Computed values

HSE gives PbBi2Se4 (space group R-3m, #166) a calculated band gap Eg of 0.7 eV. In experiments on it, the band gap is 0.32 eV.